DFT results

Calculations on Pd substituting for Cu (14-fold site) in Cu17In2 (space group R-3m) (1 in 34) with SevenNet-0 (machine-learned potential) yield a substitution energy of -0.55 eV.

With HSE06, we obtain for an As2 K1 O1 Rb1 Sc2(100) slab (space group I4mm) (4.3 Å slab) a calculated smallest direct gap of 1.254 eV.

With rVV10, we obtain for a sheet of At3 La1 (space group Cmcm) (layer number N = 1) a formation energy of -1.39 eV/atom.

With HISS, we obtain for a neutral Pt-on-Hf antisite in Hf2Pt9Ga (space group P4/mmm) (24-atom cell) a density of states within about 0.4 eV of the Fermi level of 0.506 states/eV per atom.

Calculations on a Bi1 Mg8(101) slab (space group I4/mmm) (12.1 Å slab) with HSEsol+SOC yield a work function of 3.53 eV.

Calculations on In2AsPS2 (space group Pm) with LDA yield a density of states within about 0.4 eV of the Fermi level of 0.125 states/eV per atom.

With MS-PBEl, we obtain for Au1 Fe1 Sb4 (space group P2/m) a density of states within about 0.2 eV of the Fermi level of 0.402 states/eV per atom.

Calculations on Se substituting for I (site 1 of 2) in CuFeBr2I2 (space group P1) (1 in 8) with r2SCAN yield a net spin moment of the cell of 1 μB and a largest spin moment on one atom of 3.729 μB.